Crystal	Case	Functional	Remark	Result
amorphous gallium zinc oxide with an atomic Ga:Zn ratio of 1:5	O atom (bonded to 4 Zn; 3.38 Å from the defect) at an O vacancy (charge 0; the missing O was bonded to 4 Zn; nearest metals Zn at 1.6 Å, Zn at 1.7 Å, Zn at 1.7 Å, Zn at 1.9 Å and Zn at 3.7 Å)	r2SCAN	such values missed their lab check; a learned potential made the glass; the sign means little, as η is near 1	C_Q(¹⁷O) -1.90 MHz; quadrupole asymmetry parameter η 0.90
amorphous phase of In-Ga-Zn-O with 2:1:3 cation stoichiometry	O atom (bonded to 1 In, 1 Ga and 2 Zn; 3.04 Å from the defect) at an O vacancy (charge 0; the missing O was bonded to 1 In, 2 Ga and 1 Zn; nearest metals Ga at 1.5 Å, In at 1.9 Å, Zn at 2.0 Å, Ga at 2.4 Å and In at 3.2 Å)	HSE06 on r²SCAN geometries	such values missed their lab check; a learned potential made the glass	C_Q(¹⁷O) -1.60 MHz